compound & symmetry & system & theory & result \\
\hline
orthorhombic CaTi$_2$N$_3$ (calcium titanium nitride) & Immm & - & PBEsol+DMFT & largest screened d-shell local moment in the paramagnetic phase 0.103 Bohr magnetons; largest instantaneous d-shell magnetic moment 1.383 Bohr magnetons; quasi-particle mass in units of the bare band mass 1.137 \\
orthorhombic intermetallic Ti$_4$FeNi & Cmmm & - & PET-OMat-S (machine-learned potential) & Voigt–Reuss–Hill shear modulus 58.01 GPa; E$_{VRH}$ 152.8 GPa; ν$_{VRH}$ 0.317; isotropic aggregate V$_P$ 6.058 km s⁻¹; transverse acoustic velocity v$_T$ in polycrystalline form 3.138 km s⁻¹; θ$_D$ from elastic constants 430.1 K \\
rhombohedral HfZrTi$_2$N$_4$ (hafnium zirconium titanium nitride) & R$\bar{3}$m & - & r2SCAN+SOC & DOS near E$_F$ (about ±0.4 eV) 0.387 states/eV per atom \\
rhombohedral Hf$_6$NO & R$\bar{3}$ & C substitutional on N, 1 in 4 & r2SCAN & unit-cell edge length a 5.565 Å; length of lattice vector c 15.52 Å; mean dopant-site bond length (CN = 6) 2.238 Å; volume change per atom 0.574 % \\